Simulation summary

Ca3MgAsSe2Cl (space group Immm) | DFT-HSE06 | formation energy: -1.8 eV/atom
In3Ga3SeS2Te3 (space group P1) | rVV10 | formation energy: -0.4 eV/atom
ZrNiSi4 (space group R-3m) | DFT-r2SCAN | formation energy: -0.4 eV/atom
NbSiBi (space group P4/nmm) | DFT-HSE06 | formation energy: -0.3 eV/atom
Ca3Mg3Ag5Au (space group Cm) | DFT-r2SCAN | formation energy: -0.3 eV/atom
TaIrRhAl (space group R3m) | MACE-MPA-0 (machine-learned potential) | formation energy: -0.7 eV/atom
TiCoAl2 (space group P4/mmm) | rSCAN (remark: doubtful: it includes the strain energy of another functional's geometry) | formation energy: -0.4 eV/atom
Ba3S2Te (space group P-3m1) | DFT-PBEsol | formation energy: -2.0 eV/atom
Na2HOCl (space group P4mm) | rVV10 | formation energy: -1.7 eV/atom
BeZn2S3 (space group Imm2) | PET-OMAD-S (machine-learned potential) | formation energy: -0.9 eV/atom
IrCuAl2 (space group P-6m2) | DFT-r2SCAN | formation energy: -0.4 eV/atom
alpha-MgH2 (space group P42/mnm) | DFT-r2SCAN | formation energy: -0.3 eV/atom [experiment: formation enthalpy -74 kJ/mol (from hydrogen-saturated metal and H2 gas, van't Hoff plot)]
Cu2SnCl6 (space group R3) | HSE06+D3(BJ) | formation energy: -0.9 eV/atom
Zn6TiO8 (space group Fm-3m) | DFT-r2SCAN | formation energy: -1.8 eV/atom
La5Te (space group P4/mmm) | DFT-PBEsol | formation energy: -0.4 eV/atom
Lu2MnCo2 (space group Immm) | DFT-r2SCAN (remark: doubtful) | formation energy: -0.2 eV/atom